formula	case	theory	remark	thermochemical reaction threshold ΔE(0 K) [eV]
gas-phase dissociative ionization e⁻ + AlH3(OMe2) → AlH3 + Me2O⁺ + 2 e⁻	-	ωB97M-V//ωB97X-D3(BJ)	not checked against measurements	10.70
electron-induced heterolytic cleavage SbF₅ → SbF₄⁺ + F⁻ in the gas phase	-	ωB97M-V//ωB97X-D3(BJ)	not checked against measurements	10.77
gas-phase dissociative ionization e⁻ + Zr(allyl)Cl3 → ZrCl3 + allyl⁺ + 2 e⁻	-	ωB97M-V//ωB97X-D3(BJ)	not checked against measurements	10.74
gas-phase dissociative electron attachment e⁻ + SnH3(OiPr) → SnH3 + OiPr⁻	-	B2GP-PLYP-D3(BJ)//ωB97X-D3(BJ)	not checked against measurements	1.62
e + PO₂Br → O + POBr+ + 2e (dissociative ionization, gas phase)	-	PBE0-D3(BJ)//ωB97X-D3(BJ)	not checked against measurements	15.40
gas-phase dissociative electron attachment e⁻ + tBuNH2 → NHtBu + H⁻	parent molecule: tert-butylamine	ωB97M-V//ωB97X-D3(BJ)	not checked against measurements	3.49
gas-phase ion-pair formation e⁻ + SiEtCl → SiCl⁻ + C2H5⁺ + e⁻	-	B2GP-PLYP-D3(BJ)//ωB97X-D3(BJ)	not checked against measurements	9.81
gas-phase dissociative ionization e⁻ + Ir(C5Me5)(CO) → Ir(CO)⁺ + C5Me5 + 2 e⁻	-	ωB97M-V//ωB97X-D3(BJ)	not checked against measurements; a ground state's spin is unsure	11.68
electron-induced heterolytic cleavage CBrI₃ → CBrI₂⁺ + I⁻ in the gas phase	-	r²SCAN-D4//ωB97X-D3(BJ)	not checked against measurements	5.90
gas-phase dissociative ionization e⁻ + Ru(chd) → Ru⁺ + chd + 2 e⁻	chd: 1,3-cyclohexadiene	B2GP-PLYP-D3(BJ)//ωB97X-D3(BJ)	not checked against measurements; an atom's spin-orbit lowering may be too small	9.78
Ru(C₂H₄)⁻ formation from gaseous Ru(C₂H₄)(CO) by electron-induced dipolar dissociation with loss of CO⁺	-	r²SCAN-D4//ωB97X-D3(BJ)	not checked against measurements; a ground state's spin is unsure	15.58
gas-phase dissociative electron attachment e⁻ + SnMe3(iPr) → SnMe3 + iPr⁻	-	ωB97M-V//ωB97X-D3(BJ)	not checked against measurements	2.94
gas-phase dissociative electron attachment e⁻ + Si(NEtMe)(OMe)2 → Si(OMe)2 + NEtMe⁻	-	ωB97M-V//ωB97X-D3(BJ)	not checked against measurements	1.18
the gas-phase dissociative ionization e⁻ + GeEt4 → GeEt3 + C2H5⁺ + 2 e⁻	-	PBE0-D3(BJ)//ωB97X-D3(BJ)	not checked against measurements	11.31
e + CHF₂Br → Br + CHF₂+ + 2e (dissociative ionization, gas phase)	-	r²SCAN-D4//ωB97X-D3(BJ)	-	11.71
gas-phase dissociative electron attachment e⁻ + Y(tBu)Cl2 → YCl2⁻ + tBu	-	r²SCAN-D4//ωB97X-D3(BJ)	not checked against measurements	1.13
dissociative attachment of a free electron to GaFI₂ (gas phase, products GaFI⁻ and I)	-	r²SCAN-D4//ωB97X-D3(BJ)	not checked against measurements	-0.14
gas-phase ion-pair formation e⁻ + aniline → C6H6N⁺ (SMILES [NH]c1ccccc1) + H⁻ + e⁻	-	PBE0-D3(BJ)//ωB97X-D3(BJ)	not checked against measurements	11.28
gas-phase dissociative ionization e⁻ + MeOH → CH2OH + H⁺ + 2 e⁻	parent molecule: methanol	r²SCAN-D4//ωB97X-D3(BJ)	-	17.46
gas-phase reaction e + C₃F₃ → C₂F⁺ + CF₂ + 2e	parent molecule: trifluoropropargyl radical	CCSD(T)//ωB97X-D3(BJ)	not checked against measurements	15.15
gas-phase dissociative ionization e⁻ + ZnMe(GeH3) → ZnMe + GeH3⁺ + 2 e⁻	-	B2GP-PLYP-D3(BJ)//ωB97X-D3(BJ)	not checked against measurements	10.81
gas-phase dissociative electron attachment e⁻ + GeCl3(NHtBu) → GeCl2(NHtBu)⁻ + Cl	-	r²SCAN-D4//ωB97X-D3(BJ)	not checked against measurements	0.79
electron-induced heterolytic cleavage TaFCl → TaF⁺ + Cl⁻ in the gas phase	-	r²SCAN-D4//ωB97X-D3(BJ)	not checked against measurements; a ground state's spin is unsure	9.16
dissociative attachment of a free electron to NbFCl₃ (gas phase, products NbFCl₂⁻ and Cl)	-	r²SCAN-D4//ωB97X-D3(BJ)	not checked against measurements	2.54
gas-phase ion-pair formation e⁻ + ZnEt2(AsH3) → ZnEt(AsH3)⁺ + C2H5⁻ + e⁻	-	PBE0-D3(BJ)//ωB97X-D3(BJ)	not checked against measurements	8.50
gas-phase dissociative electron attachment e⁻ + TaCl5(SMe2) → TaCl5⁻ + Me2S	-	PBE0-D3(BJ)//ωB97X-D3(BJ)	not checked against measurements	-1.52
the gas-phase dissociative electron attachment e⁻ + RuF(CO)2 → RuF(CO)⁻ + CO	-	ωB97M-V//ωB97X-D3(BJ)	not checked against measurements	-0.12
gas-phase dissociative electron attachment e⁻ + SeMe(NCO) → SeMe + NCO⁻	-	r²SCAN-D4//ωB97X-D3(BJ)	not checked against measurements	-0.83
the gas-phase dissociative electron attachment e⁻ + BH(OH)2 → B(OH)2⁻ + H	-	ωB97M-V//ωB97X-D3(BJ)	not checked against measurements	3.99
dissociative attachment process e + TeOF₄ → O⁻ + TeF₄ in the gas phase	-	CCSD(T)//ωB97X-D3(BJ)	not checked against measurements	0.57
process CrO₂F₂(g) + e⁻ → CrO₂F(g) + F⁺(g) + 2e⁻	-	CCSD(T)//ωB97X-D3(BJ)	not checked against measurements; some of this molecule's thresholds have a large triples correction; spin-contaminated	22.08
the gas-phase dissociative ionization e⁻ + COS → CO⁺ + S + 2 e⁻	-	B2GP-PLYP-D3(BJ)//ωB97X-D3(BJ)	not checked against measurements	17.24